Calculated properties

ωB97X-D3(BJ) predicts that SiH$_2$Br$_2$(g) + SiH$_4$(g) → 2 SiH$_3$Br(g) has a Si-H distance (new bond in the product) of 1.48 Å, a Si-H Mayer bond order (new bond in the product) of 0.95, a Si-Br distance (new bond in the product) of 2.21 Å, a Si-Br Mayer bond order (new bond in the product) of 1.13 and a Hirshfeld charge on the Si in the product of 0.31 e.

ωB97X-D3(BJ) gives the transition state for the gas-phase protolysis reaction SiHCl$_2$N(CH$_3$)$_2$ + HCl → SiCl$_3$N(CH$_3$)$_2$ + H$_2$ (along the singlet reaction coordinate) a Si-H distance (breaking bond) of 1.70 Å, a Si-H Mayer bond order (breaking bond) of 0.42, a H-Cl distance (breaking bond) of 1.71 Å, a H-Cl Mayer bond order (breaking bond) of 0.27, a Si-Cl distance (forming bond) of 2.52 Å and a Si-Cl Mayer bond order (forming bond) of 0.60.